1. gaseous TiMeF2⁻, anion of: difluoro(methyl)titanium: ωB97M-V//ωB97X-D3(BJ) (remark: a ground state's spin is unsure) spin multiplicity of the ground state 3
2. gaseous AgO⁻, anion of: silver monoxide: ωB97M-V//ωB97X-D3(BJ) spin multiplicity of the ground state 3
3. gaseous WO(NMe2)⁻, anion of: (dimethylamido)oxotungsten: ωB97M-V//ωB97X-D3(BJ) (remark: a ground state's spin is unsure) spin multiplicity of the ground state 3
4. gaseous PdOF, name: fluorooxopalladium: ωB97M-V//ωB97X-D3(BJ) spin multiplicity of the ground state 4